| Crystal | Symmetry | Method | Result |
|---|---|---|---|
| ordered ScSbSe0.5S2.5 | Pm | r2SCAN+rVV10 | directionally averaged hole effective mass (harmonic mean) 0.627 m_e; mixing energy relative to ScSbSe3 and ScSbS3 in the P21/m structure -0.222 meV atom⁻¹ |
| Ru2Ni3Al3Si2 | Amm2 | DFT (r2SCAN) | Debye temperature from elastic constants 550.6 K |